Computed values

r²SCAN+U run on CoAlO3 (R-3, no. 148) finished: mean Bader basin volume (Co) = 7.1 Å³, mean Bader basin volume (Al) = 3.2 Å³, mean Bader basin volume (O) = 10.8 Å³
r²SCAN shifted to the HSE06 gap run on LiTaN2 (C2/c, no. 15) finished: theoretical onset above band gap = 0.91 eV, onset of direct absorption at 10 per μm = 2.91 eV, direct absorption at 589 nm = 0.11 per μm, efficiency of an ideal solar cell 0.5 μm thick by direct absorption = 8.6 %